Computed values

Task: estimate the r²SCAN result for orthorhombic Al₈Rh₂Co in Immm.
Answer: absorption cross section per unit volume of a small sphere in water from 400 to 700 nm 11 μm²/μm³ and absorption cross section per unit volume of a small sphere in water from 700 to 1350 nm 5.8 μm²/μm³

Task: estimate the r²SCAN result for Pd2Pt9Sb in P4/mmm.
Answer: absorption cross section per unit volume of a small sphere in water from 400 to 700 nm 13 μm²/μm³ and absorption cross section per unit volume of a small sphere in water from 700 to 1350 nm 2.7 μm²/μm³

Q: What does r²SCAN give for V4InGaC2 in P-6m2?
A: The absorption cross section per unit volume of a small sphere in water from 400 to 700 nm is 12 μm²/μm³ and the absorption cross section per unit volume of a small sphere in water from 700 to 1350 nm is 5.4 μm²/μm³.

Q: What does r²SCAN give for tetragonal InPt₄Sc₅ in P4/mmm?
A: The absorption cross section per unit volume of a small sphere in water from 400 to 700 nm is 26 μm²/μm³ and the absorption cross section per unit volume of a small sphere in water from 700 to 1350 nm is 7.1 μm²/μm³.

Q: What does r²SCAN give for monoclinic Sn₃IrLa₂ in Cm?
A: The absorption cross section per unit volume of a small sphere in water from 400 to 700 nm is 15 μm²/μm³ and the absorption cross section per unit volume of a small sphere in water from 700 to 1350 nm is 4.7 μm²/μm³.

Task: estimate the r2SCAN+rVV10 result for monoclinic Bi₂Th₃N₂ in C2/m.
Answer: absorption cross section per unit volume of a small sphere in water from 400 to 700 nm 8.2 μm²/μm³ and absorption cross section per unit volume of a small sphere in water from 700 to 1350 nm 2.3 μm²/μm³

Q: What does r2SCAN+rVV10 give for NiRhTe4 in C2/m?
A: The absorption cross section per unit volume of a small sphere in water from 400 to 700 nm is 17 μm²/μm³ and the absorption cross section per unit volume of a small sphere in water from 700 to 1350 nm is 4.6 μm²/μm³.

Task: estimate the r²SCAN result for orthorhombic WTb₃B₇ in Cmcm.
Answer: absorption cross section per unit volume of a small sphere in water from 400 to 700 nm 13 μm²/μm³ and absorption cross section per unit volume of a small sphere in water from 700 to 1350 nm 6.3 μm²/μm³

Task: estimate the r²SCAN result for hexagonal IrWB₄ in P6̄m2.
Answer: absorption cross section per unit volume of a small sphere in water from 400 to 700 nm 9.9 μm²/μm³ and absorption cross section per unit volume of a small sphere in water from 700 to 1350 nm 7.6 μm²/μm³

Task: estimate the r²SCAN result for rhombohedral Zn₂Cu₇Sc₃ in R3̄m.
Answer: absorption cross section per unit volume of a small sphere in water from 400 to 700 nm 25 μm²/μm³ and absorption cross section per unit volume of a small sphere in water from 700 to 1350 nm 4.4 μm²/μm³

Q: What does r²SCAN give for monoclinic Ga₂Ni₈Sb in C2/m?
A: The absorption cross section per unit volume of a small sphere in water from 400 to 700 nm is 23 μm²/μm³ and the absorption cross section per unit volume of a small sphere in water from 700 to 1350 nm is 5.2 μm²/μm³.

Task: estimate the r²SCAN result for orthorhombic Al₄CoSc in Cmcm.
Answer: absorption cross section per unit volume of a small sphere in water from 400 to 700 nm 12 μm²/μm³ and absorption cross section per unit volume of a small sphere in water from 700 to 1350 nm 4.5 μm²/μm³

Task: estimate the r²SCAN result for orthorhombic In₄Y in Imma.
Answer: absorption cross section per unit volume of a small sphere in water from 400 to 700 nm 9.6 μm²/μm³ and absorption cross section per unit volume of a small sphere in water from 700 to 1350 nm 2.6 μm²/μm³

Q: What does r2SCAN+rVV10 give for La4AsNSe2 in P2/m?
A: The absorption cross section per unit volume of a small sphere in water from 400 to 700 nm is 8.0 μm²/μm³ and the absorption cross section per unit volume of a small sphere in water from 700 to 1350 nm is 19 μm²/μm³.

Q: What does r²SCAN give for tetragonal PdNiMn₆N₂ in P4/mmm?
A: The absorption cross section per unit volume of a small sphere in water from 400 to 700 nm is 15 μm²/μm³ and the absorption cross section per unit volume of a small sphere in water from 700 to 1350 nm is 5.9 μm²/μm³.

Q: What does r²SCAN give for C36 Zn₂Nb?
A: The absorption cross section per unit volume of a small sphere in water from 400 to 700 nm is 15 μm²/μm³ and the absorption cross section per unit volume of a small sphere in water from 700 to 1350 nm is 4.1 μm²/μm³.